Simulation summary

freestanding (110)-oriented Hf0.5Zr0.5O2 thin film 10 cation layers thick, cut from the ferroelectric orthorhombic Pca2_1 phase, [001] polar axis, Hf and Zr on alternating atomic planes, pristine surfaces
functional: r2SCAN+rVV10
remark: not checked against measurements
in-plane surface stress τ in the direction of the 5.06 Å cell vector (positive in tension): -2.57 N/m
surface stress perpendicular to the 5.06 Å cell edge (tensile positive): 0.75 N/m
absolute shear surface stress along the 5.06 Å lattice vector: 0.02 N/m